Crystal, Case, Theory, Largest angle subtended at Cr by C and N [°]
gaseous Cr(CO)4(NH3)⁻, "doublet, anion of: amminetetracarbonylchromium", ωB97X-D3(BJ), 170